compound; space group; theory; mean energy of a set of vacancies [eV]
La5Sn4; Pnma; DFT-r2SCAN; 1.52
LiCa2Ge3; Pnnm; DFT-r2SCAN; 1.36